DFT results

- otherwise H-terminated Si(110), reaction CH3* + H* → CH4(g) (recombinative desorption) at two top atoms that surface each other across a trough (Si-CH3 and Ge-H), simulation box cross-sectional area: 1.25 nm2: HSE06-D3(BJ)//r²SCAN+rVV10 (remark: r2SCAN+rVV10 missed its lab check on barriers) activation barrier (from the start of the path) 2.65 eV, reverse barrier from the adsorbed products 0.98 eV